r²SCAN+rVV10 on rescaled r²SCAN geometries gives F migration by the interstitial mechanism in HfC (Fm-3m) (at rest F takes a site of C and pushes that atom out) (remark: not checked against measurements; reaching this path from the most stable site may cost more) a migration barrier for diffusion in three dimensions (without zero-point energy) of 2.73 eV and a migration barrier for diffusion in three dimensions (with zero-point energy from r2SCAN) of 2.75 eV. r²SCAN+rVV10 on rescaled r²SCAN geometries predicts that carbon interstitial migration in TiSi2 (Cmcm) (remark: not checked against measurements) has a migration barrier for diffusion in three dimensions (without zero-point energy) of 1.98 eV and a migration barrier for diffusion in three dimensions (with zero-point energy from r2SCAN) of 1.93 eV. RPBE on rescaled r²SCAN geometries predicts that Ar migration by the interstitial mechanism in CoAl (Pm-3m) (remark: not checked against measurements; run without spin, though r2SCAN would give the crystal moments; the small cell strains the interstitial, raising its energy; the small cell strains the saddle, raising its energy) has a migration barrier for diffusion in three dimensions (without zero-point energy) of 0.26 eV and a migration barrier for diffusion in three dimensions (with zero-point energy from r2SCAN) of 0.24 eV. PBEsol on rescaled r²SCAN geometries predicts that fluorine interstitial migration in WC (P-6m2) (via a kick-out step in which F replaces a lattice C atom) (remark: not checked against measurements; a lower path may have been missed) has a migration barrier for diffusion in three dimensions (without zero-point energy) of 3.35 eV and a migration barrier for diffusion in three dimensions (with zero-point energy from r2SCAN) of 3.30 eV. r²SCAN gives carbon interstitial migration in Pd2Si (P-62m) (remark: not checked against measurements; one hop wasn't confirmed by a DFT saddle, so a barrier may be higher) a migration barrier for diffusion in three dimensions (without zero-point energy) of 1.46 eV and a migration barrier for diffusion in three dimensions (with zero-point energy) of 1.46 eV. r²SCAN+rVV10 on rescaled r²SCAN geometries gives Cl migration by the interstitial mechanism in Ta2AlC (P63/mmc) (remark: not checked against measurements) a migration barrier for diffusion in three dimensions (without zero-point energy) of 6.56 eV and a migration barrier for diffusion in three dimensions (with zero-point energy from r2SCAN) of 6.56 eV. r²SCAN gives C migration by the interstitial mechanism in Mo3Al (Pm-3n) (remark: not checked against measurements) a migration barrier for diffusion in three dimensions (without zero-point energy) of 0.63 eV and a migration barrier for diffusion in three dimensions (with zero-point energy) of 0.60 eV. RPBE on rescaled r²SCAN geometries predicts that phosphorus interstitial migration in TiN (Fm-3m) (stable configuration: substitutional P on the N sublattice plus the ejected N atom) (remark: not checked against measurements; the small cell strains the interstitial, raising its energy; the small cell strains the saddle, raising its energy; a lower path may have been missed) has a migration barrier for diffusion in three dimensions (without zero-point energy) of 1.67 eV and a migration barrier for diffusion in three dimensions (with zero-point energy from r2SCAN) of 1.64 eV. PBEsol on rescaled r²SCAN geometries predicts that sulfur interstitial migration in WN (Pm-3m) (stable configuration: substitutional S on the N sublattice plus the ejected N atom) (remark: not checked against measurements; the lowest interstitial has a host atom off its site, which may take a high barrier to reach; in the undisturbed crystal it would dissolve less, bind to vacancies more strongly and perhaps move faster; a lower path may have been missed) has a migration barrier for diffusion in three dimensions (without zero-point energy) of 4.18 eV and a migration barrier for diffusion in three dimensions (with zero-point energy from r2SCAN) of 4.16 eV. r²SCAN gives O migration by the interstitial mechanism in NbN (P-6m2) (remark: not checked against measurements; a lower path may have been missed) a migration barrier for diffusion in three dimensions (without zero-point energy) of 4.16 eV and a migration barrier for diffusion in three dimensions (with zero-point energy) of 4.10 eV. r²SCAN+rVV10 on rescaled r²SCAN geometries gives iodine interstitial migration in Mo (Im-3m) (remark: not checked against measurements; the small cell strains the interstitial, raising its energy; the small cell strains the saddle, raising its energy) a migration barrier for diffusion in three dimensions (without zero-point energy) of 0.56 eV and a migration barrier for diffusion in three dimensions (with zero-point energy from r2SCAN) of 0.55 eV. PBEsol on rescaled r²SCAN geometries gives nitrogen interstitial migration in Ta2C (P-3m1) (remark: not checked against measurements) a migration barrier for diffusion in three dimensions (without zero-point energy) of 3.91 eV and a migration barrier for diffusion in three dimensions (with zero-point energy from r2SCAN) of 3.89 eV.